Calculated properties

Crystal & System & Theory & Remark & one-third of the trace of the ¹⁷O hyperfine tensor [MHz] & ¹⁷O hyperfine coupling Axx (smallest-magnitude principal value) [MHz] & Principal ¹⁷O HFCC (middle in magnitude) [MHz] & ¹⁷O hyperfine principal value (largest in magnitude) [MHz] \\
\hline
InGaZnO₄ with an amorphous structure & O atom (neighbours Ga at 1.82 Å (which has 4 O), Zn at 1.95 Å (4 O), Zn at 1.97 Å (4 O); 5.86 Å from the defect) at an O vacancy (charge +1; the missing O was bonded to 2 Ga and 1 Zn; nearest metals Ga at 1.1 Å, Zn at 2.1 Å, Ga at 2.8 Å, Ga at 3.0 Å and Ga at 3.2 Å) & r2SCAN & not checked against measurements; a learned potential made the glass; this form is never the stable one in HSE06 & -52.8 & -44.3 & -44.4 & -69.9 \\